r2SCAN meta-GGA gives BSi2P (I-42d) (remark: doubtful) an electron effective mass m* of 0.30 m0.
DFT (PBEsol) gives LaAuS$_2$ (Pnnm, No. 58) an electron effective mass m* of 0.33 m0.
HISS predicts that B$_2$Al$_2$NAsP$_2$ (C2, No. 5) has an electron effective mass m* of 0.28 m0.
r2SCAN meta-GGA gives CdBe$_3$S$_3$Se (Pmm2, No. 25) an electron effective mass m* of 0.40 m0.
r2SCAN meta-GGA predicts that CsRb$_2$InBr$_3$Cl (Pm, No. 6) has an electron effective mass m* of 0.70 m0.
r2SCAN meta-GGA predicts that B$_7$N$_4$P$_3$ (I$\bar{4}$m2, No. 119) (remark: doubtful) has an electron effective mass m* of 0.77 m0.
DFT (PBEsol) predicts that Ac2AlInTe4 (Pm) has an electron effective mass m* of 0.30 m0.
MS0 gives KTl$_2$InF$_4$ (Pm, No. 6) an electron effective mass m* of 0.61 m0.
MS2 gives CaMg2NP (P4/mmm) an electron effective mass m* of 0.09 m0.
r2SCAN meta-GGA gives LiIn3Sb2Te2 (P-4m2) an electron effective mass m* of 0.07 m0.
DFT (PBEsol) gives Ba$_2$TlVO$_6$ (Fm$\bar{3}$m, No. 225) an electron effective mass m* of 0.33 m0.
HISS+SOC predicts that InGa$_5$B$_2$P$_8$ (R3m, No. 160) has an electron effective mass m* of 0.26 m0.
mBJ predicts that K$_2$Li$_4$PSb (Pmm2, No. 25) has an electron effective mass m* of 0.39 m0.
r2SCAN meta-GGA gives In$_3$Al$_2$P$_4$Sb (Imm2, No. 44) an electron effective mass m* of 0.14 m0.
SCAN+rVV10 gives AsInO$_3$ (Pna2$_1$, No. 33) an electron effective mass m* of 1.01 m0.
r2SCAN meta-GGA predicts that CdZn$_5$S$_4$Te$_2$ (Cm, No. 8) has an electron effective mass m* of 0.17 m0.